RPBE on rescaled r²SCAN geometries run on Al in Fm-3m, Si-O pair (Si on Al's site and interstitial O), 108-site supercell (remark: not checked against measurements; takes r2SCAN's k-mesh correction, which is too large for this functional; may not be converged with the k-mesh) finished: E_b of the most stable configuration found (E_b > 0 for attraction) = 0.020 eV